| Compound | Space group | Case | Functional | Electron work function [eV] |
|---|---|---|---|---|
| tetragonal LaScSi(001) | I4/mmm | - | r²SCAN | 2.28 |
| tetragonal ZrIr₄Pt₂Al₃(001) | P4/mmm | - | r²SCAN | 4.91 |
| rhombohedral Ba₃PdO(112̄6) | R3̄c | - | r2SCAN+rVV10 | 2.43 |
| tetragonal WIr(112) | P4/mmm | - | GGA-PBE | 4.34 |
| hexagonal LiNiN(112̄0) | P6̄m2 | nonmagnetic calculation | r2SCAN+rVV10 | 5.39 |
| CsCl-type IrGa(210) | - | - | r²SCAN | 4.73 |
| MoPt2-type VPt₂(001) | Immm | - | GGA-PBE | 5.23 |
| tetragonal La₂Pd₂Cd(201) | P4/mbm | - | r²SCAN | 3.01 |
| orthorhombic K₂PtPb(100) | Cmcm | - | r2SCAN+rVV10 | 1.89 |
| orthorhombic Mg₃Cu₂Sb₃(110) | Imm2 | - | r²SCAN | 4.43 |
| Li2PdGa | F-43m | (110) surface | r2SCAN+rVV10 | 3.84 |
| orthorhombic ThSn₂(021) | Cmcm | - | GGA-PBE | 4.17 |
| orthorhombic platinum diphosphide (PtP₂) | Pnnm | (101) facet | r²SCAN | 5.30 |
| D022 hafnium trialuminide(112) | - | - | GGA-PBE | 4.04 |
| monoclinic AcIr₃B₂(201̄) | C2/m | - | r²SCAN | 3.97 |
| β′-AgCd(110) | - | - | r²SCAN | 4.40 |
| tetragonal AcRhSi₃(100) | I4mm | - | r²SCAN | 3.66 |
| Be2ThN2 | P-3m1 | (01-11) surface | r²SCAN | 2.66 |
| monoclinic Lu₅Ir₂(311) | C2/c | - | r²SCAN | 2.85 |
| L12 CrCo₃(111) | - | - | GGA-PBE | 4.97 |
| marcasite-type ruthenium diarsenide(101) | Pnnm | - | r2SCAN+rVV10 | 4.91 |
| cubic AcRhSi(100) | P2₁3 | - | r²SCAN | 3.18 |
| CsCl-type RuSi | Pm-3m | (110) surface | r²SCAN | 4.98 |
| KPdPb | Pnma | (010) surface | r²SCAN | 2.67 |